Simulation summary

1. La₂TaNb₃Au₄ in #21, same cell size and shape as La₂TaNb₃Ir₄: optB86b-vdW mean density of states in a window of roughly ±0.2 eV centred on E_F 1.405 states/eV per atom
2. BaSi2 in P6/mmm, -2% biaxial strain in the (11-20) plane: DFT-HSE06 mean density of states in a window of roughly ±0.2 eV centred on E_F 0.496 states/eV per atom, ⟨v_F⟩ 6.652 10⁵ m/s, elastic strain energy 3.138 meV/atom, mean in-plane stress (negative in compression) -1.777 GPa